Simulation summary

NH2/NH-terminated β-Si3N4(0001) (6.0 and 6.0 nm⁻², respectively), reaction N-Zr(NH2)2(NMe2)* + NH3 → N-Zr(NH2)3* + HNMe2 (co-reactant's ligand exchange; following N-H* + Zr(NMe2)4 → N-Zr(NMe2)3* + HNMe2 and then N-Zr(NMe2)3* + NH3 → N-Zr(NH2)(NMe2)2* + HNMe2 and then N-Zr(NH2)(NMe2)2* + NH3 → N-Zr(NH2)2(NMe2)* + HNMe2; the grafted Zr is bonded to one N, one NH and one NH2 of the surface), cell area 1.50 nm² by r²SCAN+rVV10 (remark: includes a rearrangement of the surface) -> ZPE(adsorbed pre-reaction complex) − ZPE(separated reactants) 0.11 eV
GaF3(01-12) (5-fold-coordinated site), ligand transfer F* + AlCl(CH3)2 → Cl* + AlF(CH3)2, which hands Cl to a top Ga atom (originally bonded to 5 F; already with 2 Cl in place of as many F), 2.01 nm² supercell by r²SCAN+rVV10 -> zero-point energy change upon adsorption prior to reaction 0.07 eV